First-principles data

Task: estimate the LDA result for AlNi₃Pt₄ intermetallic in No. 139 (remark: doubtful: it includes the strain energy of another functional's geometry).
Answer: E_mix (ref. NiPt and AlPt, both P4/mmm) -83.64 meV per atom